MACE-MPA-0 (machine-learned potential) run on PbMg2Se2Te (space group Immm), +0.75% strain applied along the [001] axis finished: mean atomic volume = 26.3 Å^3/atom
r2SCAN run on Ru4Ag2CuNi5 (space group Cm), Cm chemical order, 33% hetero-pairs finished: mean atomic volume = 13.1 Å^3/atom